Simulation summary

| crystal | symmetry | method | result |
|---|---|---|---|
| V2Zn2Ga | Cmcm | r2SCAN | E_f -0.14 eV per atom |
| Ba12FeSi3S20 | Pm | r2SCAN+rVV10 | mean atomic volume 26.8 Å³/atom |
| Li4TcH6 | C2/c | r2SCAN | Nv at room temperature 4.6e+20 cm^-3; ΔE to next VB (same spin) 0.00 eV; depth of the opposite-spin valence-band top below the VBM 0.45 eV |
| Ba2CeCdSe5 | Cmc21 | r2SCAN+rVV10 | minimum Cd–Se interatomic distance 2.56 Å; minimum Ce–Se interatomic distance 2.78 Å; minimum Ba–Se interatomic distance 3.21 Å |